Sn2W2SSe7 (Pm) by DFT (r2SCAN) → electronic DOS in a window of about ±0.4 eV centered on the Fermi energy 0.180 states/eV per atom